Calculated properties

r2SCAN+rVV10 run on amorphous SiO2 with one OH group to six Si (remark: the glass is a bond-switching model) finished: density = 2.20 g/cm³
PBEsol run on TiC (Fm3̄m), C lattice sites left vacant at random, c = 2.9/100 per lattice site, or 6% relative to C sites only finished: density = 4.95 g/cm³, volume change from the perfect crystal with as many sites (uncertain by 0.5 points or more) = 0.2 %
r2SCAN+rVV10 run on Sr-doped tetragonal (P42/nmc) HfO₂ with Sr on 3.12% of cation sites and compensating vacancies on 1.56% of O sites, coherent with the (111) plane of the polar phase at +1% biaxial strain, in its own most stable orientation, one SQS supercell (Hf₃₁SrO₆₃) (remark: the tetragonal cell is distorted, and is tetragonal only on average) finished: density = 10.261 g/cm³, effective polar phonon frequency = 261 cm-1
PBEsol run on Al₅Mo (amorphous), quenched from the melt (remark: a learned potential made the glass) finished: density = 3.92 g/cm³, volume change from the R-3c crystal with as many atoms (uncertain by 0.5 points or more) = 7.4 %
PBEsol run on Al₂Y (Fd3̄m), Y lattice sites left vacant at random, c = 5.9/100 per lattice site, or 18% relative to Y sites only finished: density = 3.61 g/cm³, volume change from the perfect crystal with as many sites (uncertain by 0.5 points or more) = -1.9 %
r2SCAN+rVV10 run on Ba-doped tetragonal (P42/nmc) HfO₂ with Ba on 9.38% of cation sites and compensating vacancies on 4.69% of O sites, σ = 0, single SQS configuration, Hf₂₉Ba₃O₆₁ (remark: the tetragonal cell is distorted, and is tetragonal only on average) finished: density = 9.947 g/cm³, effective polar phonon frequency = 241 cm-1
PBEsol run on NiSi₂ (Fm3̄m), Si lattice sites left vacant at random, c = 12.1/100 per lattice site, or 18% relative to Si sites only (remark: not fully relaxed) finished: density = 4.79 g/cm³, volume change from the perfect crystal with as many sites (uncertain by 0.5 points or more) = -7.3 %
r2SCAN+rVV10 run on monoclinic P21/c Hf₀.₅Zr₀.₅O₂ with 6.25% cation-site Y doping and 1.56% of O sites vacant for charge compensation, coherent with the (001) plane of the polar phase at +2% biaxial strain, in its own most stable orientation, one SQS supercell (Hf₁₅Zr₁₅Y₂O₆₃) finished: density = 7.705 g/cm³, effective polar phonon frequency = 344 cm-1
r2SCAN+rVV10 run on wurtzite-structure GaN containing 25 at.% calcium and 25 at.% zirconium relative to total cations, σ = 0, single SQS configuration, Ga₂₄Ca₁₂Zr₁₂N₄₈ finished: density = 4.944 g/cm³, effective polar phonon frequency (perpendicular to c) = 479 cm-1, effective polar phonon frequency (along c) = 401 cm-1
r2SCAN+rVV10 run on wurtzite Al₀.₇₅Sc₀.₂₅N with C and O substituting for 2.08% and 2.08% of the anions, respectively, σ = 0, single SQS configuration, Al₃₆Sc₁₂CN₄₆O finished: density = 3.365 g/cm³, effective polar phonon frequency (perpendicular to c) = 627 cm-1, effective polar phonon frequency (along c) = 497 cm-1
rev-vdW-DF2 run on crystalline VOF₃, structure: layered, space group: P21/c, formula units per primitive cell: 4 (remark: the volume may be wrong, to judge by measurements) finished: density = 3.024 g/cm³, lattice constant along the unique axis = 5.150 Å, lowest optical phonon wavenumber at Γ = 37 cm-1
r2SCAN+rVV10 run on indium-doped wurtzite GaN (8.33% of cation sites), σ = 0, single SQS configuration, Ga₄₄In₄N₄₈ finished: density = 6.254 g/cm³, effective polar phonon frequency (perpendicular to c) = 546 cm-1, effective polar phonon frequency (along c) = 523 cm-1
PBEsol run on NiSi (Pnma), disorder due to antisite defects, degree of long-range order η = 0.50, 1 for perfect order, 0 for a random alloy (remark: the lattice partly rebuilt itself on relaxing; a cell changed shape, which a film might not allow) finished: density = 6.00 g/cm³, volume change from the perfect crystal with as many sites (uncertain by 0.5 points or more) = 1.5 %
r2SCAN+rVV10 run on polar orthorhombic (Pca21) ZrO2 with Gd on 6.25% of the cation sites and compensating vacancies on 1.56% of the O sites, (111) film at -2% biaxial strain, one quasi-random Zr30Gd2O63 cell (remark: the polar phase is strongly distorted) finished: density = 6.224 g/cm³, effective polar phonon frequency = 270 cm-1
r2SCAN+rVV10 run on tetragonal P42/nmc Hf₀.₅Zr₀.₅O₂ with Ti substituting 18.8% of the cations, σ = 0, single SQS configuration, Hf₁₃Zr₁₃Ti₆O₆₄ (remark: the tetragonal cell is distorted, and is tetragonal only on average) finished: density = 7.544 g/cm³
PBEsol run on Cu (Fm3̄m), chlorine atoms randomly occupying copper lattice sites, c = 2.9/100 per lattice site finished: density = 9.03 g/cm³, volume change from the perfect crystal with as many sites (uncertain by 0.5 points or more) = 2.4 %